Computed values

Y2Ru2Sn in C2/c / r2SCAN / 44 component of the elastic stiffness tensor in Voigt notation 35.0 GPa / 55 component of the elastic stiffness tensor in Voigt notation 43.2 GPa / 66 component of the elastic stiffness tensor in Voigt notation 52.6 GPa / 15 component of the elastic stiffness tensor in Voigt notation -21.5 GPa / 25 component of the elastic stiffness tensor in Voigt notation 2.7 GPa / 35 component of the elastic stiffness tensor in Voigt notation -2.8 GPa
Pt2Zn13 in P-1 / r2SCAN / 24 component of the elastic stiffness tensor in Voigt notation 2.4 GPa / 25 component of the elastic stiffness tensor in Voigt notation -18.9 GPa / 26 component of the elastic stiffness tensor in Voigt notation 0.9 GPa / 34 component of the elastic stiffness tensor in Voigt notation 5.7 GPa / 35 component of the elastic stiffness tensor in Voigt notation 5.9 GPa / 36 component of the elastic stiffness tensor in Voigt notation 16.9 GPa
Ba2Cu2Te2S in C2/m / r2SCAN+rVV10 / 11 component of the elastic stiffness tensor in Voigt notation 95.3 GPa / 12 component of the elastic stiffness tensor in Voigt notation 14.7 GPa / 13 component of the elastic stiffness tensor in Voigt notation 29.2 GPa / 22 component of the elastic stiffness tensor in Voigt notation 94.4 GPa / 23 component of the elastic stiffness tensor in Voigt notation 39.9 GPa / 33 component of the elastic stiffness tensor in Voigt notation 63.7 GPa
RbTa(PO4)2 in C2/m / r2SCAN / 44 component of the elastic stiffness tensor in Voigt notation 13.7 GPa / 55 component of the elastic stiffness tensor in Voigt notation 15.7 GPa / 66 component of the elastic stiffness tensor in Voigt notation 25.1 GPa / 15 component of the elastic stiffness tensor in Voigt notation -8.4 GPa / 25 component of the elastic stiffness tensor in Voigt notation -3.6 GPa / 35 component of the elastic stiffness tensor in Voigt notation -4.1 GPa
ZrV2Ga2 in I4/mmm / r2SCAN / 11 component of the elastic stiffness tensor in Voigt notation 140 GPa / 12 component of the elastic stiffness tensor in Voigt notation 142 GPa / 13 component of the elastic stiffness tensor in Voigt notation 72.1 GPa / 33 component of the elastic stiffness tensor in Voigt notation 256 GPa / 44 component of the elastic stiffness tensor in Voigt notation 105 GPa / 66 component of the elastic stiffness tensor in Voigt notation 113 GPa
Y3Mg2RuIr2Zn in Amm2 / r2SCAN / 44 component of the elastic stiffness tensor in Voigt notation 41.4 GPa / 55 component of the elastic stiffness tensor in Voigt notation 58.0 GPa / 66 component of the elastic stiffness tensor in Voigt notation 52.4 GPa
Sr5CaTe6 in C2/m / r2SCAN+rVV10 / 11 component of the elastic stiffness tensor in Voigt notation 67.4 GPa / 12 component of the elastic stiffness tensor in Voigt notation 18.7 GPa / 13 component of the elastic stiffness tensor in Voigt notation 26.1 GPa / 22 component of the elastic stiffness tensor in Voigt notation 67.4 GPa / 23 component of the elastic stiffness tensor in Voigt notation 26.1 GPa / 33 component of the elastic stiffness tensor in Voigt notation 59.8 GPa
Mg6NiO8 in Fm-3m / r2SCAN+U / 11 component of the elastic stiffness tensor in Voigt notation 297 GPa / 12 component of the elastic stiffness tensor in Voigt notation 84.3 GPa / 44 component of the elastic stiffness tensor in Voigt notation 123 GPa